First-principles data

Formula  Space group  System  Theory  Remark  Result
4H-SiC  -  interstitial Ti, 4H polytype, charge +2, 2 unpaired electrons, no free-carrier scattering, 1e20 defects/cm³, direction-averaged  r2SCAN + T-matrix and Boltzmann transport  this method missed its lab check on dopants that give free carriers; the defect's scattering is probably a little low; leaves out scattering by the defect's spin or reorientation  lattice thermal conductivity at 300 K (with only the defect's force-constant change, as if it had no mass) 274 W/(m K)
α-Ga2O3  R-3c  B on Ga's site, charge +4, B relaxed off the site, no free-carrier scattering, 1e20 defects/cm³, averaged over directions  HSE06 (partly with r2SCAN force constants) + T-matrix and Boltzmann transport  the same calculation in r2SCAN missed its lab check on dopants that give free carriers; the defect's scattering is probably a little low; rough, as an atom is too loosely held to be harmonic  lattice thermal conductivity at 300 K (free paths limited by boundaries to 20 nm) 4.52 W/(m K); lattice thermal conductivity at 300 K (free paths limited by boundaries to 100 nm) 5.90 W/(m K); lattice thermal conductivity at 300 K (free paths limited by boundaries to 1000 nm) 7.22 W/(m K)
ZnInGaO4  R3m, rhombohedral  Gd substitutional on Zn, ordered structure, charge state +1, phonon-carrier scattering neglected, defect concentration 1×10²⁰ cm⁻³, directionally averaged  PBEsol (partly with r2SCAN force constants) + T-matrix and Boltzmann transport  the same calculation in r2SCAN missed its lab check on dopants that give free carriers; the real, disordered material conducts heat much less well  lattice thermal conductivity at 300 K (with only the defect's mass change) 18.8 W/(m K)
wurtzite GaN  -  Si substitutional on N, neutral charge state, 1 unpaired electron, defect concentration 1 × 10²⁰ cm⁻³  HSE06 (partly with r2SCAN force constants) + T-matrix and Boltzmann transport  the same calculation in r2SCAN missed its lab check; leaves out scattering by the defect's spin or reorientation; the change in the bonds probably reaches beyond the atoms calculated; from a small supercell, whose images affect the defect strongly  lattice thermal conductivity at 300 K (perpendicular to c) 70.8 W/(m K); lattice thermal conductivity at 300 K (along c) 80.0 W/(m K)